When Rb2NiAs2 (rubidium nickel arsenide) in Cmcm, orthorhombic (element: Ni) is calculated with r2SCAN+U+V (U and V by linear response), the maximum atomic moment m_max within r²SCAN+U+V is 0.00 μB.